Computed values

O_i near the Al₂O₃/GaAs(001) interface with Ga termination, 2.4 Å into the GaAs from interface 2, the lower cation-terminated (001) face of GaAs against Al2O3, bonded to 1 As + 1 Ga at charge 0, bonded to 4 Ga at charge -2
functional: DFT-HSE06
remark: one site in one model; its depth differs with its charge; this method missed its lab check
isotropic hyperfine coupling constant A_iso of the 75As nucleus with the most spin density, charge state -1: 185.8 MHz